compound; case; method; remark; activation energy difference relative to bulk diffusion, along the easiest direction [eV]; activation energy of the triple product sδD_gb minus that of bulk diffusion (easiest direction) [eV]
F diffusion along the coincidence interface of Ru(0001) with Si-terminated 3C-SiC(111); domain-matched at 4:3 surface unit cells, 30° twist, SiC carrying strains of 1.4% and 1.4%; RPBE; "the same calculation in r2SCAN missed its lab check; an idealized interface; not relaxed in its magnetic state"; -0.17; -3.07